formula & symmetry & system & theory & result & experiment \\
\hline
sodium hydrogen fluoride (NaHF$_{2}$) & I4/mcm, No. 140 & - & HSE06 & computed min. direct gap 9.49 eV & - \\
Fe$_{4}$NiAl$_{8}$ & I4mm, No. 107 & - & r2SCAN & density ρ 5.13 g/cm³; decomposition energy ΔE$_{d}$ (compound minus competing phases) 42 meV atom⁻¹; E$_{coh}$ 4.29 eV per atom; density of states at the Fermi energy 0.30 per eV per atom & - \\
Sr$_{2}$CoSbO$_{6}$ & P$\bar{1}$, No. 2 & transition: Néel & PBE+U linear response, Monte Carlo & linear-response Néel temperature T$_{N}$ 84 K & Sr2CoSbO6 (phase not stated): Néel temperature 35 K (approximate) \\
K3Li2CuS3 & Pmmn & - & r2SCAN & volume per atom 21 Å^3/atom & - \\
BaCu$_{3}$O$_{4}$ & Cmmm, No. 65 & - & r2SCAN & density ρ 5.45 g/cm³; decomposition energy ΔE$_{d}$ (compound minus competing phases) 11 meV atom⁻¹; E$_{coh}$ 4.44 eV per atom & - \\
Mn$_{2}$HfIn & Fm$\bar{3}$m, No. 225 & - & r2SCAN & site magnetic moment (max.) 3.55 μB; magnetization 1.02 T; abs(P(E$_{F}$)) 34 %; magnetic energy difference ΔE = E$_{other}$ − E$_{FM}$ (lowest-energy other order) 56 meV per magnetic atom & - \\
Th$_{2}$Ni$_{2}$I & P6$_{3}$/mmc, No. 194 & compare: mixture & BEEF-vdW & E$_{f}$ (BEEF-vdW) -0.605 eV per atom; formation energy uncertainty from the BEEF-vdW ensemble 0.099 eV per atom; ensemble uncertainty of the reaction energy for formation from the competing phases 29 meV atom⁻¹; fraction of the ensemble in which it is lower in energy than the mixture of competing phases 1 % & - \\
Ag$_{2}$PdBr$_{6}$ & I4/m, No. 87 & - & HSEsol & net magnetization 0.0 μB per atom & - \\